## GaAl5N6 [P31m], neutral N vacancy (site 1 of 3), 36-atom cell
PBEsol results
remark: doubtful: the moment doesn't fit the electron count, so bands are partly filled on this k-mesh
theoretical largest energy gap near the Fermi level: 2.349 eV
theoretical occupied-unoccupied gap: 0.000 eV

## Hf3ZrO8 [P-4m2], Ti substituting for Zr, 1 in 4
revPBE results
theoretical largest energy gap near the Fermi level: 3.368 eV
theoretical occupied-unoccupied gap: 3.368 eV